sodium antimony hexafluoride (Fm-3m), (100)-oriented surface, top layer F, then NaSbF4, from the bulk band edges
functional: HSE06
EA: 4.06 eV

ordered SnTe0.25Se0.75 (Pm), (100)-oriented surface, top layer Sn, then 2 Se, Sn and Sn
functional: r2SCAN+rVV10
work function: 3.98 eV

BeSe0.631Te0.369 (F-43m), random mixed crystal
functional: r2SCAN
alloy mixing energy E_mix: 33.6 meV/atom
enthalpic interaction parameter: 0.289 eV per shared site
ρ: 4.60 g/cm^3
volume expansion relative to Vegard's rule: 0.2 %

MnIn2SnO6 (R3), (11-20) surface, ending in O over O, O and MnIn2Sn, from the bulk band edges
functional: HSE06
ionization potential: 6.84 eV